DFT results

In8PdMg2 (space group P4/mmm) / r²SCAN / elastic shear modulus 12.9 GPa / tensile modulus 35.8 GPa / Poisson ratio 0.39 / density ρ 6.90 g/cc / bulk modulus 52.4 GPa / AU 0.08